Computed values

1. AgSrO2 [P4/mmm]: LAK DOS near E_F (about ±0.2 eV) 0.161 states/eV per atom, mean Fermi velocity ⟨v_F⟩ 8.102 10⁵ m/s
2. CuAl3 [Pm-3m]: PET-OMat-S (machine-learned potential) ΔH_f -0.03 eV/atom
3. Al7PAs2Sb4 [R3m], P = 2 GPa: HSE06 V/N 25.3 A^3/atom
4. GaBSbAs [Pmm2]: TPSS V/N 20.8 A^3/atom
5. Ir3Ag2Co2 [Cm]: HSEsol (remark: doubtful: it relaxed to a cell whose proportions differ from the given one's by over 8%) calculated band gap E_g 0.00 eV
6. Ag2SiSe2S [Cmc21]: HSE06 calculated lowest direct bandgap 2.317 eV, m_h* (harmonic average over directions) 0.949 m0
7. Ga6In2Y [P6/mmm]: PBEsol ΔH_f -0.16 eV/atom
8. MoLi2NaO4 [P-421m]: r2SCAN-L DOS near E_F (about ±0.4 eV) 0.196 states/eV per atom, near-E_F spin polarization 69.63 %, highest spin moment of any atom 0.670 μ_B